DFT results

Calculations on a complex of silicon at the aluminum position and magnesium at the aluminum position in rhombohedral AlLaO3 with hybrid DFT (HSE06) (remark: a level of Mg_Al–Si_Al may be missing) yield a binding energy (positive if they attract) (Mg_Al(+1) + Si_Al(+1) → Mg_Al–Si_Al(+2)) of 0.10 eV, a binding energy (positive if they attract) (Mg_Al(0) + Si_Al(+1) → Mg_Al–Si_Al(+1)) of 0.19 eV and a binding energy (positive if they attract) (Mg_Al(-1) + Si_Al(+1) → Mg_Al–Si_Al(0)) of 0.29 eV.